First-principles data

At the DFT (PBEsol) level, the neutral cobalt vacancy (V_{Co}) in Ru₂CoNi₃Al₆ (space group P3m1) (48-atom supercell, elemental reference states) shows a formation enthalpy of 1.33 eV.

At the DFT (r2SCAN) level, the neutral nickel vacancy (V_{Ni}) in BaNi₂Si (space group P6₃/mmc) (32-atom supercell, elemental reference states) shows a formation enthalpy of 1.02 eV.

According to DFT (PBEsol), the neutral lithium interstitial (Liᵢ) in Zn₅Se₂Te₃ (space group Imm2) (30-atom supercell, elemental reference states) has a formation enthalpy of 0.35 eV.

According to DFT (r2SCAN), the neutral oxygen vacancy (V_{O}) in TlSbTeO₆ (space group P312) (27-atom supercell, elemental reference states) (remark: doubtful) has a formation enthalpy of 2.83 eV.

According to mBEEF, a neutral Pd vacancy (site 6 of 7) in Pt2Pd13 (space group P-1) (30-atom cell, Pd-rich) (remark: doubtful: it includes the strain energy of another functional's geometry) has a formation enthalpy of 1.09 eV.

At the BEEF-vdW level, the neutral platinum vacancy (V_{Pt}) in ScPtPd₂ (space group P4/mmm) (32-atom supercell, elemental reference states) (remark: doubtful: it includes the strain energy of another functional's geometry) shows a formation enthalpy of 1.84 eV.

According to r2SCAN+SOC, the neutral hydrogen interstitial (Hᵢ) in SrGa₆ (space group P4/mmm) (Sr-rich case, periodic cell with 28 atoms) has a formation enthalpy of 1.68 eV.

At the DFT (PBEsol) level, neutral indium on the hafnium site (In_{Hf}) in HfIr₂In (space group I4/mmm) (32-atom supercell, elemental reference states) shows a formation enthalpy of 2.39 eV.

According to PET-OMAD-S (machine-learned potential), the neutral nitrogen vacancy (Vac_{N}) (next to 5 Ti and 1 V) in Ti₂VCN₂ (space group I4mm) (30-atom supercell, elemental reference states) has a formation enthalpy of 2.65 eV.

At the hybrid DFT (HSE06) level, neutral molybdenum on the tantalum site (Mo_{Ta}) in TaMo₇ (space group P4/mmm) (Ta-rich case, periodic cell with 32 atoms) (remark: doubtful: it includes the strain energy of another functional's geometry) shows a formation enthalpy of 0.72 eV.

At the MACE-MPA-0 (machine-learned potential) level, the neutral palladium vacancy (V_{Pd}) (next to 12 Pd) in Pd₇Al (space group Fm3̄m) (Al-rich case, periodic cell with 32 atoms) shows a formation enthalpy of 1.09 eV.

At the hybrid DFT (HSE06) level, a neutral Ba vacancy in Ba2GaBi5 (space group I4mm) (32-atom cell, from the pure elements) (remark: doubtful: it includes the strain energy of another functional's geometry) shows a formation enthalpy of 2.49 eV.

At the hybrid DFT (HSE06) level, a neutral Sn-on-Rh antisite in Rh3Sn (space group P63/mmc) (24-atom cell, Sn-rich) (remark: doubtful: it includes the strain energy of another functional's geometry) shows a formation enthalpy of -0.68 eV.

According to DFT (r2SCAN), a neutral N interstitial in Pd5CuIn2 (space group Pbam) (32-atom cell, from the pure elements) has a formation enthalpy of 2.35 eV.

At the r2SCAN+D3(BJ)+SOC level, a neutral Zn vacancy (site 2 of 3) in Sr2Au3Zn4Sn (space group P-4m2) (30-atom cell, from the pure elements) (remark: doubtful: it includes the strain energy of another functional's geometry) shows a formation enthalpy of 1.03 eV.

According to PET-OMAD-S (machine-learned potential), the neutral copper vacancy (V_{Cu}) in Pd₅Au₂Cu (space group Pbam) (32-atom supercell, elemental reference states) has a formation enthalpy of 1.42 eV.